Calculated properties

YAsSe in Pnma by DFT (r2SCAN) => colour CIELAB (L*) 72, colour CIELAB (a*) -1, colour CIELAB (b*) 10, colour CIELAB (C*) 10
ScTaC₂ in R3̄m by DFT (r2SCAN) => states at the Fermi level per eV per atom of its element (Sc 3d) 0.084, states at the Fermi level per eV per atom of its element (Ta 5d) 0.10, states at the Fermi level per eV per atom of its element (C 2p) 0.14